DFT results

- Mg2RuH6 in Fm-3m, neutral Ru vacancy, 72-atom cell: DSH (remark: doubtful) theoretical widest gap near the Fermi level 2.048 eV
- SeZn, Nb dopant on a Zn site, sublattice concentration 1/16: PBEsol theoretical widest gap near the Fermi level 1.259 eV, theoretical gap between filled and empty levels 0.000 eV; vs observed: undoped SeZn (zincblende, F-43m): band gap = 2.71 eV (300 K)
- monoclinic CdSeTe4Zn4 in #8: LDA theoretical widest gap near the Fermi level 0.222 eV, theoretical gap between filled and empty levels 0.222 eV
- orthorhombic Al2BaS2Se2 in #66, neutral Li interstitial defect, periodic cell with 42 atoms: r2SCAN theoretical widest gap near the Fermi level 3.185 eV, theoretical gap between filled and empty levels 0.362 eV
- tetragonal Cd5SSe4 in #82, neutral Cu interstitial defect, periodic cell with 30 atoms: HSE06 theoretical widest gap near the Fermi level 1.321 eV, theoretical gap between filled and empty levels 0.000 eV
- PS4Sc, neutral vacant S site (site 4 of 4) in a sheet, periodic cell with 36 atoms: HSE06 theoretical widest gap near the Fermi level 2.554 eV, theoretical gap between filled and empty levels 2.554 eV
- delafossite CuInO2, As dopant on an O site, sublattice concentration 1/14: MGGAC theoretical widest gap near the Fermi level 0.673 eV, theoretical gap between filled and empty levels 0.000 eV
- trigonal Li2N2Ti in #164, neutral O interstitial defect, periodic cell with 45 atoms: optB88-vdW theoretical widest gap near the Fermi level 0.888 eV, theoretical gap between filled and empty levels 0.000 eV